Calculated properties

* YPt5As (P4/mmm): HISS average DOS within approximately ±0.2 eV of the Fermi level 0.189 states/eV per atom
* Be8SeO7 (P3m1): LDA (remark: doubtful: it includes the strain energy of another functional's geometry) ΔE_mix vs. P63mc BeO and P63mc BeSe 225.1 meV atom⁻¹
* BaCdIn3 (I-4m2), +1% uniaxial strain along [100]: HSE06 average DOS within approximately ±0.2 eV of the Fermi level 0.283 states/eV per atom, elastic strain energy 0.583 meV atom⁻¹, tension-positive uniaxial stress 0.596 GPa
* Hf2TiS3Se3 (P3m1): r2SCAN+D3(BJ) hole effective mass (harmonic mean over directions) 0.213 m_0
* TiMo5Si4 (P4/mmm): r2SCAN+D3(BJ)-ATM average DOS within approximately ±0.2 eV of the Fermi level 0.805 states/eV per atom
* Nb4ZnSiC2 (P-6m2): PBEsol density 7.269 g/cm^3, mean nearest-neighbour distance 2.312 angstrom, cell parameter a 3.163 angstrom, lattice parameter c 12.90 angstrom, ⟨dNN⟩ (Si site, 12-fold coordination) 2.907 angstrom
* MnCo2Sn (P4/mmm): PBEsol average DOS within approximately ±0.4 eV of the Fermi level 0.559 states/eV per atom, near-EF spin polarization 30.12 %, highest spin magnetic moment among all atomic sites 3.172 Bohr magnetons [measured: MnCo2Sn (L2_1, Fm-3m): ordered moment 3.6 μB (for Mn)]
* RhPdAg4 (Pmmm): HSE06 K0 115 GPa
* LiCu2Ni (P4/mmm): HSE06 calculated band-gap energy 0.0 eV
* Cd3InGa2Sb3S3 (Cm): HISS+SOC calculated band-gap energy 0.8 eV
* ZrNbMo4 (P-3m1): rev-vdW-DF2 average DOS within approximately ±0.2 eV of the Fermi level 0.649 states/eV per atom
* CaSn3Se4 (Cmmm): PET-OMat-S (machine-learned potential) lowest optical phonon frequency at Γ (imaginary shown as negative) -27.05 cm⁻¹